| Formula | Symmetry | Method | Remark | ΔE_mix vs. P63mc CdSe and P63mc CdS [meV/atom] |
|---|---|---|---|---|
| trigonal Cd6Se5S | P31m, trigonal | DFT (LDA) | doubtful: it includes the strain energy of another functional's geometry | 1.706 |